Calculations on interstitial H in amorphous In-Ga oxide (In:Ga = 1:5) (180-atom sample no. 1, Fermi level at the conduction band minimum, against ½H2) with DD-PBE0 (remark: a learned potential made the glass; not checked against measurements; includes a lasting rearrangement of the glass) yield a defect formation energy at the lowest-energy site (q = -1, OH beside two trapped electrons) of -0.14 eV.

Calculations on interstitial H in amorphous In-Ga-Zn oxide (In:Ga:Zn = 2:2:1) (168-atom sample no. 2, Fermi level at the conduction band minimum, against ½H2) with DD-PBE0 (remark: a learned potential made the glass; not checked against measurements) yield a minimum formation energy across sites in the -1 charge state, excluding non-hydride configurations at -1 of -0.23 eV.

With DD-PBE0, we obtain for hydrogen interstitial defect in amorphous In-Si-Zn oxide of metal composition In:Si:Zn = 3:1:2 (mean over samples, E_F = E_CBM, vs. ½H2) (remark: a learned potential made the glass; not checked against measurements) a formation energy at the most stable site in charge state +1 of -0.58 eV and a minimum formation energy across sites in the -1 charge state, excluding non-hydride configurations at -1 of 0.02 eV.

Calculations on H interstitial in an amorphous In-Mg mixed oxide (In:Mg = 5:1 by moles of metal) (mean over samples, E_F = E_CBM, vs. ½H2) with HISS (remark: a learned potential made the glass; not checked against measurements) yield a formation energy at the most stable site in charge state +1 of -1.19 eV and a minimum formation energy across sites in the -1 charge state, excluding non-hydride configurations at -1 of 0.70 eV.

With DD-PBE0, we obtain for interstitial H in amorphous SnO2 (156-atom sample no. 1, Fermi level at the conduction band minimum, against ½H2) (remark: a learned potential made the glass; not checked against measurements; includes a lasting rearrangement of the glass) a defect formation energy at the lowest-energy site (q = -1, OH beside two trapped electrons) of -0.98 eV.

Calculations on hydrogen interstitial defect in amorphous In-Ga-Mg oxide of metal composition In:Ga:Mg = 1:1:1 (sample #1 (154 atoms), Fermi level at the CBM, relative to ½H2) with DFT-r2SCAN (remark: a learned potential made the glass; not checked against measurements) yield a minimum formation energy across sites in the -1 charge state, excluding non-hydride configurations at -1 of 0.56 eV.

With DFT-r2SCAN, we obtain for interstitial H in amorphous In-Hf-Zn oxide (In:Hf:Zn = 3:1:2) (145-atom sample no. 6, Fermi level at the conduction band minimum, against ½H2) (remark: a learned potential made the glass; not checked against measurements; includes a lasting rearrangement of the glass) a defect formation energy at the lowest-energy site (q = -1, OH beside two trapped electrons) of -0.61 eV.

With DD-PBE0, we obtain for hydrogen interstitial defect in amorphous In-Ga-Zn oxide of metal composition In:Ga:Zn = 4:1:1 (sample #5 (174 atoms), Fermi level at the CBM, relative to ½H2) (remark: a learned potential made the glass; not checked against measurements; includes a lasting rearrangement of the glass) a defect formation energy at the lowest-energy site (q = -1, OH beside two trapped electrons) of 0.04 eV.

With DFT-r2SCAN, we obtain for interstitial hydrogen in low-density amorphous InGaZnO4 (5.24 g/cm³) (sample #5 (168 atoms), Fermi level at the CBM, relative to ½H2) (remark: a learned potential made the glass; not checked against measurements; includes a lasting rearrangement of the glass) a defect formation energy at the lowest-energy site (q = -1, OH beside two trapped electrons) of 0.18 eV.

Calculations on hydrogen interstitial defect in amorphous In-Sn-Zn oxide of metal composition In:Sn:Zn = 3:1:2 (sample #2 (145 atoms), Fermi level at the CBM, relative to ½H2) with DD-PBE0 (remark: a learned potential made the glass; not checked against measurements; includes a lasting rearrangement of the glass) yield a defect formation energy at the lowest-energy site (q = -1, OH beside two trapped electrons) of -0.17 eV.

With DFT-r2SCAN, we obtain for interstitial H in amorphous In2O3 (in cells of 150 atoms) (sample #6 (150 atoms), Fermi level at the CBM, relative to ½H2) (remark: a learned potential made the glass; not checked against measurements) a formation energy at the most stable site in charge state +1 of -1.86 eV and a minimum formation energy across sites in the -1 charge state, excluding non-hydride configurations at -1 of 1.09 eV.

With HISS, we obtain for hydrogen interstitial defect in amorphous In-Ga-Zn oxide of metal composition In:Ga:Zn = 3:2:1 (sample #4 (174 atoms), Fermi level at the CBM, relative to ½H2) (remark: a learned potential made the glass; not checked against measurements) a defect formation energy at the lowest-energy site (q = -1, OH beside two trapped electrons) of -0.18 eV.

Calculations on interstitial H in amorphous In-Sn oxide (In:Sn = 5:1) (155-atom sample no. 2, Fermi level at the conduction band minimum, against ½H2) with HISS (remark: a learned potential made the glass; not checked against measurements) yield a formation energy at the most stable site in charge state +1 of -1.52 eV and a minimum formation energy across sites in the -1 charge state, excluding non-hydride configurations at -1 of 0.30 eV.

Calculations on interstitial H in amorphous Sn-Zn oxide (Sn:Zn = 1:2) (154-atom sample no. 6, Fermi level at the conduction band minimum, against ½H2) with DFT-r2SCAN (remark: a learned potential made the glass; not checked against measurements) yield a formation energy at the most stable site in charge state +1 of -1.16 eV, a minimum formation energy across sites in the -1 charge state, excluding non-hydride configurations at -1 of 0.69 eV and a defect formation energy at the lowest-energy site (q = -1, OH beside two trapped electrons) of 0.12 eV.